{"compound": "Tl₃HSe₂O₈", "space_group": "C2/m", "method": "r²SCAN", "mass per unit volume [g/cm3]": 6.35, "formation energy with respect to competing phases [meV atom⁻¹]": 8, "cohesion energy [eV per atom]": 3.48}
{"compound": "AuTaO4", "space_group": "Imma", "method": "r²SCAN", "mass per unit volume [g/cm3]": 8.25, "formation energy with respect to competing phases [meV atom⁻¹]": 100, "cohesion energy [eV per atom]": 5.55}
{"compound": "cobalt platinum gallium oxide (CoPtGa₂O₆)", "space_group": "P1̄", "method": "r2SCAN+U", "mass per unit volume [g/cm3]": 7.62, "formation energy with respect to competing phases [meV atom⁻¹]": 69}
{"compound": "AgCuNi₂Fe₂O₄(BO₃)₂", "space_group": "Pbam", "method": "r2SCAN+U", "mass per unit volume [g/cm3]": 5.44, "formation energy with respect to competing phases [meV atom⁻¹]": 66, "DOS at the Fermi level [per eV per atom]": 0.10}
{"compound": "AsF₃", "space_group": "P2₁3", "system": "spin-unpolarized", "method": "r2SCAN+rVV10", "mass per unit volume [g/cm3]": 3.07, "cohesion energy [eV per atom]": 3.69}
{"compound": "Cu3MoO6", "space_group": "P-1", "method": "r²SCAN", "mass per unit volume [g/cm3]": 5.69, "formation energy with respect to competing phases [meV atom⁻¹]": 18, "cohesion energy [eV per atom]": 4.72}
{"compound": "CuFeO(OH)₂F", "space_group": "P1̄", "method": "r2SCAN+U+rVV10", "mass per unit volume [g/cm3]": 4.42, "formation energy with respect to competing phases [meV atom⁻¹]": 34}
{"compound": "CuMn(CO₃)₂", "space_group": "P2/c", "method": "r2SCAN+U", "mass per unit volume [g/cm3]": 4.02, "formation energy with respect to competing phases [meV atom⁻¹]": 4}
{"compound": "Li₄Ba₂Fe₂Al₂As₅P", "space_group": "Pmm2", "method": "r²SCAN", "mass per unit volume [g/cm3]": 4.49, "cohesion energy [eV per atom]": 3.63}
{"compound": "MoNi2Si2", "space_group": "C2/c", "method": "r²SCAN", "mass per unit volume [g/cm3]": 7.31, "formation energy with respect to competing phases [meV atom⁻¹]": 126, "cohesion energy [eV per atom]": 5.24, "DOS at the Fermi level [per eV per atom]": 0.45}
{"compound": "strontium copper oxide (SrCuO)", "space_group": "P4/nmm", "method": "r²SCAN", "mass per unit volume [g/cm3]": 5.94, "formation energy with respect to competing phases [meV atom⁻¹]": 161, "cohesion energy [eV per atom]": 4.67, "DOS at the Fermi level [per eV per atom]": 0.08}
{"compound": "palladium aluminum oxide (PdAl₂O₄)", "space_group": "P2₁/c", "method": "r²SCAN", "mass per unit volume [g/cm3]": 5.18, "formation energy with respect to competing phases [meV atom⁻¹]": 156, "cohesion energy [eV per atom]": 5.61}
{"compound": "yttrium titanium molybdenum oxide (Y₂Ti₃Mo₅O₂₄)", "space_group": "P1", "method": "r2SCAN+rVV10", "mass per unit volume [g/cm3]": 4.46, "cohesion energy [eV per atom]": 6.27}
{"compound": "LuSc3O6", "space_group": "Ia-3", "method": "r²SCAN", "mass per unit volume [g/cm3]": 5.44, "formation energy with respect to competing phases [meV atom⁻¹]": 17, "cohesion energy [eV per atom]": 7.19}
{"compound": "platinum tin vanadium selenide (Pt₂SnVSe₆)", "space_group": "P3m1", "method": "r2SCAN+rVV10", "mass per unit volume [g/cm3]": 7.88, "formation energy with respect to competing phases [meV atom⁻¹]": 125, "cohesion energy [eV per atom]": 4.19, "DOS at the Fermi level [per eV per atom]": 0.39}
{"compound": "rubidium lithium scandium sulfide (Rb₂LiSc₃S₆)", "space_group": "P3̄m1", "method": "r2SCAN+rVV10", "mass per unit volume [g/cm3]": 3.20, "formation energy with respect to competing phases [meV atom⁻¹]": 6, "cohesion energy [eV per atom]": 4.88}